Formula & Symmetry & Theory & Lowest optical phonon at the zone centre (negative if imaginary) [cm⁻¹] \\
\hline
hexagonal Zr2WN & P63/mmc, no. 194 & PET-OMAD-S (machine-learned potential) & -52.81 \\
cubic KPN2 & Fd-3m, no. 227 & HSE06 & -219.0 \\